Calculated properties

ZnRhF7 (space group Imma)
functional: DFT (r2SCAN)
E_f: -1.90 eV per atom

RbBe2NpCl8 (space group R-3)
functional: r²SCAN+rVV10
E_f: -2.05 eV per atom

PaOSeI (space group R3m)
functional: r²SCAN+rVV10
E_f: -2.25 eV per atom

NbVP (space group P-62m)
functional: DFT (r2SCAN)
E_f: -0.96 eV per atom

U2PH2S (space group P-3m1)
functional: DFT (r2SCAN)
E_f: -1.21 eV per atom

Heusler SnNbNi₂
functional: DFT (r2SCAN)
E_f: -0.20 eV per atom

NbP₂S₈ (space group P-4n2)
functional: DFT (r2SCAN)
E_f: -0.54 eV per atom

Np₃RhTl₂O₁₂ (space group P1)
functional: r²SCAN+U
E_f: -2.20 eV per atom

Al₃Pd₄Y (space group R-3m)
functional: DFT (r2SCAN)
E_f: -0.91 eV per atom

AlGaCa₂ (space group P4/mmm)
functional: DFT (r2SCAN)
E_f: -0.34 eV per atom

ReMgF₆ (space group R-3)
functional: DFT (r2SCAN)
E_f: -2.91 eV per atom

NaLi2NpO4 (space group I-4m2)
functional: r²SCAN+U
E_f: -2.61 eV per atom

MnMgLi₂Br₆ (space group R3)
functional: r²SCAN+U
E_f: -1.56 eV per atom

InAuNi₄ (space group F-43m)
functional: DFT (r2SCAN)
E_f: 0.02 eV per atom

YAg₂NaCl₆ (space group R3)
functional: r²SCAN+rVV10
E_f: -1.76 eV per atom

RhSrO₃ (space group Cmcm)
functional: DFT (r2SCAN)
E_f: -1.85 eV per atom